Computed values

compound, space group, case, method, density of states within about 0.4 eV of the Fermi level [states/eV per atom]
Sr2Au4ZnSi3, P-4m2, "neutral Si-on-Au antisite defect (site 1 of 3), supercell size: 30 atoms", N12, 0.385